crystal; method; remark; reaction barrier measured from the adsorbed reactant [eV]
cyclo[CCH(O)CH₂CH₂CCHCHCH₂]* → cyclo[CCH(O)CH₂CH₂CCHCHCH]* + H* on Rh(100); optB88-vdW//rev-vdW-DF2; the same calculation in rev-vdW-DF2 missed its lab check; 0.58